DFT results

Calculations on a (100) slab of calcio-olivine (dicalcium silicate) with DFT-r2SCAN yield an E_vac − E_VBM of 4.55 eV. With DFT-r2SCAN, we obtain for a (110) slab of Sc2TiPt3 [Immm] a specific surface energy of 1.60 J m⁻². With DFT-r2SCAN, we obtain for Sc5Hf3N8 [R-3m] a calculated band gap of 0.00 eV. Calculations on AgCd2InS4 [Pmn2_1] with DD-RSH-CAM with spin-orbit coupling yield a calculated smallest vertical gap relative to the band gap Eg, both from DD-RSH-CAM of 0.00 eV.